{"compound": "La6Sc4Ga3Al2O21(BO3)", "space_group": "C2", "method": "HSE06 hybrid DFT", "mean atomic volume [Å^3/atom]": 13}